Within HSE06, Bi2Ge2Po2Te3 in P3m1 is found to have a computed Eg^dir of 0.55 eV.
CrCsF4 in P-62m was studied in r²SCAN+U, where its ΔEf equals -3.12 eV per atom.
BiKCl2F6 in P63/mmc was studied in derived from G0W0 from HSE06, where its G0W0 correction to the HSE06 band gap equals 3.21 eV.
Within r²SCAN, CuMnThGe2 in P4/nmm is found to have a net magnetic moment μ of 0.00 μB per atom.
YH2Cl in R-3m was studied in G0W0 with the Wannier-Mott model (from r²SCAN), where its lowest zero-momentum exciton energy EX (G0W0/BSE) equals 3.46 eV.
NiK2O3 in Immm was studied in r²SCAN+rVV10, where its density equals 3.23 g/cc, its energy relative to the most stable decomposition products equals 128 meV/atom, its atomization energy per atom equals 3.75 eV per atom and its DOS at EF equals 0.26 per eV per atom.
2H-TaNaS2 was studied in HSE06, where its computed band gap equals 1.06 eV.
Within PBEsol+DMFT at 600 K, paramagnetic, Cr2La2O3Se2 in I4/mmm (double counting: following, kelvin: 600) is found to have an Eg (DMFT, paramagnetic) of 0.3 eV, a max. long-lived local moment mz (DMFT, PM phase) of 3.8 μ_B and a max. local √⟨m_z²⟩ (DMFT) of 3.88 μ_B.
Within r²SCAN, Ni3HgN in Pm-3m is found to have a density of 11.51 g/cc, an energy relative to the most stable decomposition products of -18 meV/atom, an atomization energy per atom of 3.87 eV per atom and a DOS at EF of 0.49 per eV per atom.
NaPbO(BO3) in Pnma was studied in r²SCAN, where its net magnetic moment μ equals 0.00 μB per atom.
Within r²SCAN, NiLiS2 in I-42d is found to have an average volume per atom of 18.6 A^3/atom.
Sr2CrCl6 in P-1 was studied in r²SCAN+rVV10, where its ΔEf equals -2.38 eV per atom.
In experiments on CaMgSiO4 (Pnma), the density is 3.046 g/cm³ (monticellite, 298 K). monticellite (CaMgSiO4) in Pnma was studied in r²SCAN, where its density equals 3.06 g/cc, its energy relative to the most stable decomposition products equals -14 meV/atom and its atomization energy per atom equals 6.05 eV per atom.
ZnMnGe2O6 in C2/c was studied in r²SCAN+U+rVV10, where its ΔEf equals -1.90 eV per atom.
Cd2OsY2La4 in Immm was studied in r²SCAN, where its density equals 6.91 g/cc, its atomization energy per atom equals 4.03 eV per atom and its DOS at EF equals 1.105 per eV per atom.
LiCuBF6 in Ama2 was studied in r²SCAN, where its density equals 2.40 g/cc, its energy relative to the most stable decomposition products equals 61 meV/atom and its atomization energy per atom equals 4.55 eV per atom.